DFT-HSE06 run on diamond cubic Si, interstitial Cd atom (Cd_i), charge +1, spin 1/2, about Td symmetry, nucleus: Si with 4 Si at 2.35 Å, 9.73 Å from the atom with the most spin, mean of 12 alike (remark: this charge is never the stable one; probably depends on the cell's size; the isotropic part lacks core polarization) finished: ²⁹Si principal hyperfine coupling constant (smallest in magnitude) = -3.27 MHz, ²⁹Si A-tensor principal component of second-largest magnitude = -3.43 MHz, silicon-29 hyperfine interaction along the principal axis of strongest coupling = -4.19 MHz